Calculated properties

| Compound | Symmetry | Theory | Result |
|---|---|---|---|
| CsHg2MnBr8 | P-1 | r2SCAN+U+rVV10 | effective density of states in the valence band at 300 K 5.8e+19 cm⁻³; energy separation to the next valence band of the same spin 0.11 eV; ΔE to VB top of opposite spin 0.21 eV |
| Y4IrCu3 | Pmm2 | r2SCAN | electronic DOS at the Fermi energy 0.65 per eV per atom |
| Mn3Sb(PO4)4 | Cm, No. 8 | HSE06 | calculated minimum direct energy gap 0.60 eV; calculated Eg (with SOC) 0.60 eV |
| ordered Rb0.5K0.25Li0.25Br | Imma, No. 74 | r2SCAN+rVV10 | average volume per atom 33.7 A^3/atom |
| La2AlGe3 | Pmm2, No. 25 | r2SCAN | mean Bader basin volume V_Bader of La 23.8 Å3; mean Bader basin volume V_Bader of Al 15.2 Å3; mean Bader basin volume V_Bader of Ge 26.8 Å3 |
| Sr2Ir5Ga4 | Fmmm, No. 69 | r2SCAN | Bader partial charge averaged over Sr sites 1.44 e; Bader partial charge averaged over Ir sites -0.96 e; Bader partial charge averaged over Ga sites 0.48 e |
| Pd4Cu3Al2 | P-3m1, No. 164 | r2SCAN | reflectance at a wavelength of 450 nm 52 %; reflectance at a wavelength of 550 nm 61 %; reflectance at a wavelength of 633 nm 68 %; reflectance at a wavelength of 650 nm 70 % |
| ordered La3PTe1.5Se0.5 | C2/m, No. 12 | r2SCAN+rVV10 | modulus of rigidity 37.1 GPa; elastic modulus (E) 94.1 GPa; Poisson ratio 0.27; calculated density 6.13 g/cm^3; bulk modulus 67.6 GPa; A^U 1.8 |
| ordered NaMgAs0.5P0.5 | P4mm, No. 99 | r2SCAN shifted to the HSE06 gap | long-wavelength refractive index 2.60; ion-clamped dielectric constant 6.75; index of refraction at 589 nm 2.99; birefringence in the long-wavelength limit 0.061; birefringence at 589 nm 0.200; photon energy hν at the 1 per micron onset of direct absorption 2.10 eV |
| Na2Sb4O7 | C2/c | r2SCAN | bulk modulus divided by modulus of rigidity 1.62; longitudinal acoustic velocity 3.06 km/s; transverse sound velocity 1.78 km/s; average sound velocity 1.97 km/s; θ_Debye 223 K; amorphous limit of the lattice thermal conductivity 0.53 W/m·K |
| Na2Li2TiSe4 | I-42m | r2SCAN+rVV10 | number of 3d electrons per titanium atom in filled states 2.7; centre of gravity of the occupied Ti 3d states with respect to the top of the valence band -1.55 eV; number of 4p electrons per selenium atom in filled states 5.0; centre of gravity of the occupied Se 4p states with respect to the top of the valence band -1.29 eV |
| CsRbK4Bi2 | P-6m2 | r2SCAN+rVV10 | minimum K–Bi interatomic distance 3.55 Å; minimum Cs–Bi interatomic distance 3.71 Å; minimum Rb–Bi interatomic distance 3.71 Å |
| Ni2RuPt3 | Cmmm, No. 65 | r2SCAN | Ni 3d partial density of states at the Fermi level per eV per Ni atom 1.26; Ru 4d partial density of states at the Fermi level per eV per Ru atom 1.47; Pt 5d partial density of states at the Fermi level per eV per Pt atom 0.69 |
| Ca2AmNbO6 | Pc, No. 7 | r2SCAN | effective mass of electrons 7.80 m_0 |
| K4CeY3Te8 | R-3m, No. 166 | r2SCAN+rVV10 | formation energy relative to the convex hull 3 meV per atom; atomisation energy per atom 4.23 eV/atom; calculated density 4.61 g/cm^3 |
| La2Ir3PtSb4 | P-4m2, No. 115 | r2SCAN | reflectance at a wavelength of 450 nm 40 %; reflectance at a wavelength of 550 nm 39 %; reflectance at a wavelength of 633 nm 41 %; reflectance at a wavelength of 650 nm 42 % |